Simulation summary

Within r2SCAN + T-matrix, O on C's site in 4H-SiC (space group P63mc) (4H polytype, hexagonal (h) C site, charge +1, 1 unpaired electron) (remark: not checked against measurements; the defect's scattering is probably a little low; a charged defect's resonance can depend on the cell's size; leaves out scattering by the defect's spin or reorientation) is found to have a minimum resonant phonon-scattering frequency, sharp or broad, from the phase shifts δ(ω) of 6.2 THz.
Zr_Al in AlN (q = -1, 2 unpaired spins) was studied in r2SCAN + T-matrix (remark: not checked against measurements; the defect's scattering is probably a little low; a charged defect's resonance can depend on the cell's size; leaves out scattering by the defect's spin or reorientation), where its minimum resonant phonon-scattering frequency, sharp or broad, from the phase shifts δ(ω) equals 4.3 THz.
Within r2SCAN + T-matrix, Fe_i in MgO (q = +2, 4 unpaired spins) (remark: not checked against measurements; the defect's scattering is probably a little low; a charged defect's resonance can depend on the cell's size; leaves out scattering by the defect's spin or reorientation; rough, as an atom is too loosely held to be harmonic) is found to have a minimum resonant phonon-scattering frequency, sharp or broad, from the phase shifts δ(ω) of 1.6 THz.
W_Ge in zinc blende Ge0.5Si0.5 (chemically ordered model, uncharged defect, 2 unpaired e⁻) was studied in HSE06 (partly with r2SCAN force constants) + T-matrix (remark: not checked against measurements; leaves out scattering by the defect's spin or reorientation; from a small supercell, whose images affect the defect strongly; the real, disordered material conducts heat much less well), where its minimum resonant phonon-scattering frequency, sharp or broad, from the phase shifts δ(ω) equals 2.2 THz.
Be_Ga in GaN (q = -1) was studied in HSE06 (partly with r2SCAN force constants) + T-matrix (remark: not checked against measurements; the defect's scattering is probably a little low; a charged defect's resonance can depend on the cell's size), where its minimum resonant phonon-scattering frequency, sharp or broad, from the phase shifts δ(ω) equals 7.9 THz.
Within PBEsol (partly with r2SCAN force constants) + T-matrix, Au on In's site in zinc-blende InAs (space group F-43m) (neutral, 2 unpaired electrons) (remark: not checked against measurements; leaves out scattering by the defect's spin or reorientation; from a small supercell, whose images affect the defect strongly; the host's gap nearly or wholly closes in this functional) is found to have a minimum resonant phonon-scattering frequency, sharp or broad, from the phase shifts δ(ω) of 1.1 THz.
Au on Zn's site in wurtzite ZnO (space group P63mc) (charge -1, Au relaxed off the site) was studied in PBEsol (partly with r2SCAN force constants) + T-matrix (remark: not checked against measurements; the defect's scattering is probably a little low; a charged defect's resonance can depend on the cell's size), where its minimum resonant phonon-scattering frequency, sharp or broad, from the phase shifts δ(ω) equals 1.5 THz.
C_P in InP (q = -1) was studied in HSE06 (partly with r2SCAN force constants) + T-matrix (remark: not checked against measurements; the defect's scattering is probably a little low; a charged defect's resonance can depend on the cell's size), where its minimum resonant phonon-scattering frequency, sharp or broad, from the phase shifts δ(ω) equals 3.1 THz.
Within r2SCAN + T-matrix, Nb_Hf in monoclinic HfO2 (space group #14) (q = +1) (remark: not checked against measurements; the defect's scattering is probably a little low; a charged defect's resonance can depend on the cell's size; the host's anharmonic force constants fit less well than usual) is found to have a minimum resonant phonon-scattering frequency, sharp or broad, from the phase shifts δ(ω) of 6.4 THz.
As on O's site in α-Al2O3 (space group R-3c) (neutral, 1 unpaired electron) was studied in HSE06 (partly with r2SCAN force constants) + T-matrix (remark: not checked against measurements; leaves out scattering by the defect's spin or reorientation), where its minimum resonant phonon-scattering frequency, sharp or broad, from the phase shifts δ(ω) equals 3.3 THz.
Ru_B in c-BN (q = +1) was studied in r2SCAN + T-matrix (remark: not checked against measurements; the defect's scattering is probably a little low; a charged defect's resonance can depend on the cell's size), where its minimum resonant phonon-scattering frequency, sharp or broad, from the phase shifts δ(ω) equals 5.2 THz.
Interstitial Cu in zinc-blende GaAs (space group F-43m) (charge +1) was studied in PBEsol (partly with r2SCAN force constants) + T-matrix (remark: not checked against measurements; the defect's scattering is probably a little low; a charged defect's resonance can depend on the cell's size; rough, as an atom is too loosely held to be harmonic; rough, as it relaxed to another structure than r2SCAN's; that move may be an artifact of one k-point), where its minimum resonant phonon-scattering frequency, sharp or broad, from the phase shifts δ(ω) equals 1.2 THz.